| crystal | symmetry | system | functional | relative energy taking the P-4m2 atomic ordering with 22% unlike-species pairs as zero [meV/atom] |
|---|---|---|---|---|
| Hg3S2Se | P-4m2 | P-4m2 order with 44% unlike pairs | PET-OMat-S (machine-learned potential) | 0.410 |
| tetragonal GaAlSb2 | P-4m2, tetragonal | P-4m2 ordering, 67% unlike pairs | GGA-PBEsol | 2.442 |